Calculated properties

compound; symmetry; system; theory; remark; result
Sc2Cu2STe3; C2; +1.5% isotropic strain within the (100) plane; DFT-r2SCAN; -; "energy relative to the unstrained structure 2.951 meV atom⁻¹; average in-plane stress (tensile positive) 1.317 GPa"
ZrMoN2; P-6; -; DFT-PBEsol; without LO-TO splitting; highest Γ-point phonon frequency 691 cm-1
GaPdBaSi2; I4mm; -; DFT-PBEsol; -; "elastic tensor component C33 132.1 GPa; elastic tensor component C44 51.56 GPa; Drude plasma energy ħω_p averaged over directions 4.264 eV; intraband plasma frequency ωp (E ∥ ab) 4.216 eV; bare c-axis plasma frequency ωp,c 4.358 eV; directionally averaged resistivity–mean free path product 19.64 10⁻¹⁶ Ω m²"
Pb2Mg4Se5S; C2/m; -; DFT-PBEsol; -; volume 22 Å3/atom